Compound & Case & Functional & Remark & Reaction energy of the ligand's uptake [eV] \\
\hline
a-AlF3 & reaction Al* + CO(g) → Al(CO)* at a top Al atom (originally bonded to 5 F), simulation cell with a 1.39 nm² cross-section parallel to the surface & rev-vdW-DF2//r²SCAN+rVV10 & not checked against measurements; a state may be metastable; one site of one small amorphous model & -0.13 \\
fluorinated (-111) facet of m-ZrO2 carrying 18.0 F per square nanometre & reaction Zr(NH2)3* + F* + NH3(g) → Zr(NH2)4* + HF(g) at a top Zr atom (originally bonded to 6 F; already out on the surface, 6.4 Å from its lattice site), for a reconstructed variant of the surface, lateral cell area 1.33 nm² & rev-vdW-DF2//r²SCAN+rVV10 & not checked against measurements; a state may be metastable; includes a rearrangement of the surface; the surface has many rebuilt forms, and lower ones may exist; the surface is metastable, as it has a lower form & 0.95 \\